β-Si3N4(0001) with surface densities of 6.0 nm⁻² for OH and 6.0 nm⁻² for NH, band of the N-H stretch of hydrogen-bonded NH bonded to two Si (one mode per cell) at the reacting site before the step O-H* + SiMe3(NMe2) → O-SiMe3* + HNMe2, cell area 1.5 nm² by r2SCAN+rVV10 (remark: such values missed their lab check in r2SCAN+rVV10) → harmonic wavenumber 3406 cm-1, harmonic wavenumber with D in place of H 2488 cm-1
Be-substituted Si (Fd-3m, dopant site fraction 3.12%, dopant density 1.5×10²¹ cm⁻³), neutral dopants arranged periodically, fixed undoped r2SCAN cell, without spin-orbit interaction by LAK on r2SCAN geometries (remark: not checked against measurements) → number of free holes per dopant 2
GaN(10-10) surface with one terminal Ga-F bond per top-layer Ga and one terminal N-H bond per top-layer N, etch step *GaF + HF(g) → *GaF-F + H (on 1 N) (HF splitting its H-F bond), 0.99 nm² surface cell by r2SCAN+rVV10 (remark: charges from the smooth valence density) → total Bader charge of the atoms that came from the gas (with the products adsorbed) -0.33 e
CoSi2 [Fm-3m], randomly placed Co atoms on Si sites, 5.8 per 100 lattice sites, or 9% of the Si sites, begun with parallel moments, atoms at rest, averaged over directions, two spin channels in parallel by PBEsol + Kubo-Greenwood (remark: spin mixing could raise it) → residual resistivity 123 μΩ cm, residual resistivity per defect concentration 21 μΩ cm per % of sites
dissociation of adsorbed SiCl4 into SiCl3* and Cl* on the Ru/Si-terminated (110) surface of CsCl-type RuSi at a F precoverage of 12.3 nm⁻², surface cell area 0.97 nm² by harmonic transition-state theory on rev-vdW-DF2 (remark: this method missed its lab check on clean surfaces' barriers; the surface itself rearranges; the layer rearranges into a lower form than its reference; an adsorbed state may be short-lived; the layer has a lower arrangement that the search missed; counts from the reactant's rearranged layer; the top may be too high, as its layer is in a higher form than the reactant's; may include a further rebuilding of the surface; only an estimate, as no saddle converged; DFT didn't follow the whole path) → log10 of the forward rate constant in s⁻¹ (200 °C) -24.5, log10 of the forward rate constant in s⁻¹ (300 °C) -18.4, log10 of the forward rate constant in s⁻¹ (400 °C) -14.1
Ru (10-10) surface, no adsorbates, etch step SF6(g) → 2 F (each on 2 Ru) + SF4 (on 1 Ru), where the SF4 is held only through its F, with no bond from its S to the surface (SF6 breaking its S-F bond), 0.92 nm² surface cell by r2SCAN+rVV10 (remark: not checked against measurements; r2SCAN+rVV10's magnetism here may be an artefact) → reaction energy (from the separated reactants to the product) -3.28 eV
thermal ALD of RhAl on Al/Rh-terminated RhAl(110) from Rh(Me-amd)(CO)2, then AlH3(N(CH3)3), doses: 10 Pa for 2 s then 100 Pa for 10 s, with 5 s purges, Me-amd: N,N'-dimethylacetamidinate by a mean-field microkinetic model on rev-vdW-DF2 (worse than guessing on published processes) (remark: this model missed its lab check; growth from the precursor alone may be false; the precursor already loosens a ligand as it lands; the model has no sink for the precursor's carbon, so any that stays limits growth; by-products leave only because the model's crowding weakens their binding; unlimited, CVD-like growth from an endless supply of gas, off the film's composition, with solid Al2O3 favoured; the co-reactant alone keeps depositing its own metal) → net Al growth per cycle (100 °C) 24 atoms/nm², net Rh growth per cycle (100 °C) 0.82 atoms/nm²
amorphous oxide with a metal composition of In:Ga:Zn = 1:2:1, O atom (bonded to 1 In, 1 Ga and 1 Zn; 3.40 Å from the defect) at an O vacancy (charge 0; the missing O was bonded to 1 In and 2 Ga; nearest metals Ga at 1.4 Å, Ga at 1.5 Å, In at 3.3 Å, In at 3.4 Å and Ga at 3.5 Å) by LAK on r2SCAN geometries (remark: such values missed their lab check; a learned potential made the glass; includes a lasting rearrangement of the glass) → quadrupole coupling C_Q of ¹⁷O 3.33 MHz
gaseous GaHEt2, name: diethylhydridogallium by binary-encounter-Bethe (BEB) theory on G0W0 levels//ωB97X-D3(BJ) (remark: not checked against measurements) → electron energy at the peak of the ionization cross section 72 eV
O interstitial near the amorphous Al2O3/amorphous InGa3Zn2O8 interface, 2.4 Å deep in the a-Al2O3 layer measured from interface 1, with bonds to 3 Al and 1 O when charged 0, and to 4 Al when charged -2 by r2SCAN (remark: one site in one model; a metastable level in HSE06; the same calculation in HSE06 missed its lab check) → transition level above valence band of amorphous InGa3Zn2O8 (0/-1) 1.48 eV, transition level above valence band of amorphous InGa3Zn2O8 (-1/-2) 1.30 eV
Sb2Te3, tellurium recoil atom, tetradymite, 140-atom cell, T = 0 K, lattice relaxed with r2SCAN+rVV10, knock-on atom with 3 Sb neighbours, launched along [0.93 -1 0.07 -0.01], 36° from pointing straight at a bonded neighbour, 1.8 Å miss distance from the Sb atom 2.4 Å ahead, one MD trajectory, recoil energy 8.29 eV by HSE06 on r2SCAN geometries (remark: not checked against measurements) → energy stored in the relaxed damage 3.00 eV
Ti-for-Si substitution at the (101) twin interface in MnP-type NiSi, area per solute atom of 1.01 nm² by RPBE (remark: not checked against measurements; the fracture surfaces are metastable) → Rice-Wang change in the work of separation per solute atom (negative if embrittling) (solute at its most stable site on either fracture surface) 0.21 eV
amorphous In-Ga-Zn oxide (In:Ga:Zn = 2:3:1), O atom (of a hydroxyl; neighbours Ga at 1.93 Å (which has 4 O), Ga at 2.17 Å (5 O); H at 0.971 Å; 0.97 Å from the defect) at interstitial H (charge +1; as a hydroxyl; nearest metals Ga at 2.4 Å, Ga at 2.7 Å, Ga at 2.7 Å, Ga at 3.4 Å and In at 3.5 Å) by LAK ΔSCF on r2SCAN geometries (remark: a learned potential made the glass; without the cell's charged background, about 0.2 eV higher per unit of positive charge) → core-level O 1s binding-energy shift (relative to its element's mean in the defect-free film) 2.27 eV
Si-Si bond cleavage in SiH2(SiH3)-SiH3 (a cluster model of silicon) by OH⁻ in aqueous solution, plus 4 explicit H2O, etchant conc. 1 M, proceeding associatively by r2SCAN-D4/SMD//B3LYP-D4 (remark: this method missed its lab check) → Gibbs energy of the product complex relative to the separated reactants (25 °C) -64.4 kJ/mol
substitution of Si by Mo at the coherent interface formed by C54 TiSi2(001) and the O-terminated (0001) surface of α-quartz SiO2, one solute atom per 0.59 nm², matched at 1:1 surface cells, rotated by 0.1°, SiO2 strained by -2.9% and -3.4%, with a the shortest axis and c the longest by PBEsol (remark: the same calculation in r2SCAN missed its lab check; an idealized interface, with no sites tried inside the SiO2; the conductor would break within itself first; the fracture surfaces are metastable; the bare oxygen-rich face may have a lower form) → Rice-Wang change in the work of separation per solute atom (negative if embrittling) (solute on the TiSi2 fracture surface) -0.04 eV
H/1H-WSe2 (one H atom, free-standing monolayer, one top-side V_Se), at the top of the permeation barrier by r2SCAN+rVV10 (remark: the highest hop lies on one face, not in the crossing; within the noise) → harmonic wavenumber of the guest with the sheet held still (3rd highest mode, negative if imaginary) -141 cm-1
a 5-atom Sb cluster on bare RuO2(110), unreacted with the surface by RPBE (remark: the same calculation in r2SCAN+rVV10 missed its lab check; the slab's magnetism may be an artefact) → energy of the heaped or upright form less the flat-lying form 0.56 eV
amorphous oxide with a metal composition of In:Ga:Zn = 1:1:4, O atom (bonded to 4 Zn; 2.57 Å from the defect) at an O vacancy holding one H (charge -1; as H on metal; the missing O was bonded to 1 Ga and 2 Zn; nearest metals Zn at 1.4 Å, Ga at 1.8 Å, Zn at 2.0 Å, Zn at 3.4 Å and In at 3.6 Å) by LAK on r2SCAN geometries (remark: such values missed their lab check; a learned potential made the glass; it may ionize in a larger cell; metals trap two of the electrons, and in HSE06 such forms are almost never as stable as charge +1) → quadrupole coupling C_Q of ¹⁷O -1.20 MHz
unmodified silver (111), ordered monolayer of the carboxylic acid C7HF5O2 (R-COOH → RCOO* + ½ H2, R = pentafluorophenyl), grafting density 3.47 molecules/nm², 2 per simulation cell by BEEF-vdW on rev-vdW-DF2 geometries (remark: not checked against measurements) → reaction energy per molecule (from the uncoated surface and the gas, negative if favourable) -0.54 eV, work function of the uncoated surface 4.65 eV
orthorhombic Si2CN4 [#41], Co in an interstitial position by r2SCAN (remark: a lower state may be missing) → local moment on the Co atom (charge +1, in its PAW sphere) 1.85 μB, local moment on the Co atom (charge 0, in its PAW sphere) 1.21 μB, local moment on the Co atom (charge -2, in its PAW sphere) 1.04 μB
InGaZnO4 in the R3m structure with 11.1% P occupancy of the Ga positions (dopant density 1.4×10²¹ cm⁻³), Ga–Zn layer-segregated crystal, periodically repeated neutral dopant, fixed undoped r2SCAN cell, mirror-only (m) site by r2SCAN (remark: not checked against measurements; another form is close in energy, and other methods may prefer it) → mean linear lattice strain if the cell were freed 0.178 %, lattice strain along c if the cell were freed -0.435 %, lattice strain perpendicular to c if the cell were freed 0.485 %, linear lattice strain per dopant density 1.31 Å³, calculated change in the band gap from the dopants' lattice strain alone -0.005 eV
niobium cluster containing 4 atoms, supported on tantalum(110), most favorable adsorption geometry found, cluster unreacted with the surface by r2SCAN+rVV10 (remark: this method missed its lab check) → binding energy per atom against isolated adatoms (positive if bound) 0.50 eV, energy to detach one atom as an isolated adatom 0.77 eV, energy per atom relative to the bulk metal 0.44 eV, binding energy per atom against free atoms (positive if bound) 6.32 eV, energy to split into adsorbed clusters of 2 and 2 atoms 0.93 eV
gas-phase insertion reaction of SiHCl with Si(CH3)4 giving CH3SiHClSi(CH3)2CH3 by CCSD(T)//ωB97X-D3(BJ) (remark: the same calculation in ωB97M-V missed its lab check on activation energies) → activation enthalpy at 298 K (from separated reactants, singlet path) 73.0 kJ/mol
F-43m InSb containing 4.5×10²⁰ cm⁻³ of Al_In defects (3.12% of In sites), ordered doping with neutral centers, lattice parameters constrained to undoped r2SCAN+rVV10 values, excluding spin-orbit coupling by TASK on r2SCAN geometries (remark: not checked against measurements) → dopant scattering potential for electrons (rms matrix element times cell volume, between states 0.83 Å⁻¹ apart and 0.74 eV from the band edge) 32 eV Å³
sp²-bonded a-BN with one extra Ag atom, average of the lowest-energy sites of the cells by DD-PBE0 on r2SCAN geometries (remark: not checked against measurements; the glass is a bond-switching model; the guest binds to a flaw of the glass in some cells; a charge between them is left out, as it didn't stay on the guest) → transition level above valence band (+1/-1) 2.85 eV
*CH2CHCH2 + *O → *CH2CHCH + *OH on Rh(100) by harmonic transition-state theory on optB88-vdW//rev-vdW-DF2 (remark: the same calculation in rev-vdW-DF2 missed its lab check on barriers) → log10 of the forward rate constant in s⁻¹ (200 °C, per site at unit coverages) 1.8, log10 of the forward rate constant in s⁻¹ (300 °C, per site at unit coverages) 3.5, log10 of the forward rate constant in s⁻¹ (400 °C, per site at unit coverages) 4.8, log10 of the backward rate constant in s⁻¹ (300 °C, per site at unit coverages) 3.2
C_O + H near the interface of amorphous Al2O3 on amorphous InGaZnO4, 0.1 angstroms inside the InGaZnO4 (amorphous) from interface 2 by TASK (remark: one site in one model; shallow levels aren't counted; the passivant doesn't stay bonded at the defect; the defect moves or rebonds away from this site; includes a wider rearrangement of the stack; its depth differs with its charge) → stable charge with the Fermi level at the VBM of amorphous InGaZnO4 7 e, stable charge with the Fermi level at the CBM of amorphous InGaZnO4 -1 e
breaking of the Si-O bond in a cluster model of SiGe, Si(GeH3)3-OH, on reaction with HF in the aqueous phase, plus 3 explicit H2O, etchant conc. 1 M, proceeding associatively by ωB97M-V/SMD//B3LYP-D4 (remark: this method missed its lab check; in ωB97M-V/SMD it lies below a neighboring minimum, so is no barrier from that side) → Gibbs energy of the first transition state relative to the separated reactants (Si-F forms and 2 H transfers, 25 °C) 56.6 kJ/mol
monoclinic ZrO2, complex formed by substitutional N on the O site and substitutional Ga on the Zr site, charge +3, spin 1/2, on the O site with 3 Zr at a mean 2.09 Å, about C1 symmetry, nucleus: Zr with 6 O at 2.00 to 2.29 Å and 1 N at 2.79 Å, 2.79 Å from the atom with the most spin by DD-PBE0 on HSE06 geometries → quadrupole coupling eQVzz/h of ⁹¹Zr 57.6 MHz, net spin on the atom (in its Voronoi cell) 0.016 electrons
one Ga atom on suspended single-layer 1H-TaS2 with one O substituting for S on the upper side by rev-vdW-DF2 (remark: not checked against measurements) → barrier to pass through the sheet from where it lands (from above) 4.42 eV, barrier to pass through the sheet from where it lands (from below) 4.37 eV
Mo(110) (clean), band of the C-C stretch of CH3 bonded to C (2 modes per cell) at the reacting site after the step ZnEt2 → ZnEt* + Et*, cell area 1.1 nm² by r2SCAN+rVV10 (remark: such values missed their lab check in r2SCAN+rVV10; the product may have lower forms) → harmonic wavenumber (intensity-weighted mean) 994 cm-1
vacant O site in low-density amorphous InGaZnO4 (mass density 5.24 g/cm³), number of atoms: 168, sample index: 3 by HISS (remark: a learned potential made the glass; not checked against measurements; corrected for the glass's own relaxation) → transition level below conduction band (+2/0, between each charge's most stable site) 0.18 eV